We ran rev-vdW-DF2 on Fe7Co2 (P-3m1) and found that its formation enthalpy is -0.03 eV per atom.
We ran r2SCAN on NbCuSi (P4/nmm) and found that its theoretical density is 7.33 g cm⁻³, its decomposition energy (negative if stable) is -31 meV atom⁻¹, its cohesive energy Ec is 5.52 eV per atom and its total density of states (TDOS) at EF is 0.15 per eV per atom.
We ran r2SCAN+rVV10 on the (114) surface plane of CoCd4In7Sn4As16 (I-4) and found that its surface energy per unit area is 0.71 J/m^2.
We ran the study of adsorption in HSE06+D4 (starting from r2SCAN's structures) on the (100) surface plane of K2CuP (Cmcm) (remark: at this coverage) and found that its HSE06+D4 adsorption energy of hydrogen is -0.03 eV.
When the (121) surface plane of Y16Mo15SbO48 (P-1) is calculated with r2SCAN+U, the surface energy per unit area is 1.48 J/m^2.
When Sr3Hf2O7 (Cmc21) is calculated with r2SCAN, the incompressibility is 143 GPa.
We ran r2SCAN on the (102) surface plane of chalcopyrite zinc silicon diarsenide and found that its r2SCAN energy change on adsorption of H2 without dissociation is -0.05 eV.
We ran r2SCAN+rVV10 on chalcopyrite zinc germanium diarsenide and found that its theoretical density is 5.37 g cm⁻³, its decomposition energy (negative if stable) is -65 meV atom⁻¹ and its cohesive energy Ec is 3.18 eV per atom. As measured, ZnGeAs2 (I-42d) has a density of 5.327 g/cm³ (chalcopyrite, X-ray).